First-principles data

r²SCAN run on amorphous InGaZnO4, Zn atom (bonded to 4 O; to 5 O without the defect; 2.38 Å from the defect) at an O vacancy holding one H (charge -1; as H on metal; the missing O was bonded to 3 In and 1 Zn; nearest metals Zn at 1.5 Å, Zn at 1.7 Å, Zn at 1.8 Å, Zn at 2.4 Å and Zn at 3.2 Å) (remark: not checked against measurements; a learned potential made the glass; metals trap two of the electrons, and in HSE06 such forms are almost never as stable as charge +1; includes a lasting rearrangement of the glass; without the cell's charged background, about 0.2 eV higher per unit of positive charge; with the core hole its sign may differ) finished: Zn 1s binding energy shift without final-state effects, relative to the Zn average in the defect-free film = 0.20 eV, initial-state Zn 1s core-level shift (CLS) from the same atom's binding energy in the pristine structure = 0.03 eV